DFT results

In5P4Sb [I-4], on the lattice of In5As4Sb by PBEsol -> theoretical band gap Eg 0.00 eV